Simulation summary

## monoclinic HfTi5N5 (C2/m)
r²SCAN results
shear modulus: 142 GPa
Young's modulus: 357 GPa